crystal; case; theory; remark; adsorption energy of the intact molecule, negative when bound [eV]
bare Mo(110); "tricarbonyl(trimethylenemethane)ruthenium adsorbed on a full inhibitor layer of trimethoxy(propyl)silane (bound by Si(nPr)(OMe)3 → SiC5H13O2* + CH2O* + ½ H2; 2.0 per nm²), 1.54 nm² cell"; optB88-vdW//r²SCAN+rVV10; not checked against measurements; -0.84
amorphous Si3N4 with 4.3 NH2 and 4.3 NH per nm²; "bis(ethylcyclopentadienyl)ruthenium adsorbed on a full inhibitor layer of acetic acid (bound by AcOH + NH2* → C2H3O2* + NH3; 4.3 per nm²), less one molecule per cell,, 1.16 nm² cell"; HSE06-D3(BJ)//r²SCAN+rVV10; "not checked against measurements; one patch of a glass that a learned potential made; the slab has a lower form"; -0.97
a-Al2O3 (7.2 OH/nm²); (dimethylamino)dimethyl(octyl)silane adsorbed, 2.22 nm² cell; HSE06-D3(BJ)//r²SCAN+rVV10; "not checked against measurements; crowded by its periodic images; one patch of a glass that a learned potential made; the slab has a lower form"; -1.79
a-SiO2 (4.1 OH/nm²); SiH3Cl adsorbed, 1.45 nm² cell; r²SCAN+rVV10; "not checked against measurements; one patch of a glass that a learned potential made; the slab has a lower form"; -0.55
W (110), bare; "(cyclopentadienyl)tris(dimethylamido)hafnium adsorbed on a full inhibitor layer of butanoic acid (bound by nPrCOOH → C4H7O* + O* + ½ H2; 4.0 per nm²), less one molecule per cell,, 1.48 nm² cell"; rev-vdW-DF2//r²SCAN+rVV10; not checked against measurements; -1.39
Ru (0001), bare; "HfI4 adsorbed on a full inhibitor layer of ethanol (bound by EtOH → C2H5O* + ½ H2; 5.7 per nm²), 1.57 nm² cell"; r²SCAN+rVV10; "not checked against measurements; it binds more strongly between the inhibitors"; -0.57
bare TiN(100) slab; "tricarbonyl(trimethylenemethane)ruthenium adsorbed on a full inhibitor layer of ethanethiol (bound by EtSH → C2H5S* + ½ H2; 5.0 per nm²), less one molecule per cell,, 1.78 nm² cell"; rev-vdW-DF2//r²SCAN+rVV10; not checked against measurements; -0.84